Simulation summary

Substitutional In on the Pd site in PdTe₅ (P2/m, monoclinic) (1 of 4 replaced) was studied in r2SCAN, where its substitution energy equals 0.39 eV. Within HSE06, substitutional Ge on the C site in CN₄Si₂ (Aea2, orthorhombic) (1 of 4 replaced) is found to have a substitution energy of 3.20 eV. Substitutional Sn on the Si site (site 3 of 5) in C₅Ge₂Si₅ (P3m1, trigonal) (1 of 20 replaced) was studied in LDA (remark: doubtful: it includes the strain energy of another functional's geometry), where its substitution energy equals 0.67 eV. Within r2SCAN+rVV10, Co substituting for Ni in Pt7Ni (Fm-3m) (1 in 4) is found to have a substitution energy of -0.35 eV.